First-principles data

OH on Si-precovered (15.3 nm⁻²) Ni-terminated δ-Ni₂Si(100), b<a<c, 1.05 nm² surface supercell | rev-vdW-DF2 | shortest bond from adsorbate O to surface Si: 1.69 Å | O-H bond length within the adsorbate: 0.97 Å